Simulation summary

Fe2MoCrTi4 (space group P4/mmm, No. 123) / PET-OMat-S (machine-learned potential) / formation energy -0.2 eV/atom